With HSE06, we obtain for C on O's site next to Y on Hf's site in HfZrO4 in Pc (an ordered alloy, in its lowest form at each charge) (remark: the pair may not be bound; the supercell may bias an open shell's anisotropy; its two charges lie on unlike sites or axes; a charge isn't stable at this strain; not checked against measurements) a Fermi level above E$_V$ at which the stable charge state changes between -1 and -2, with +2% biaxial strain in the (001) plane of 3.151 eV.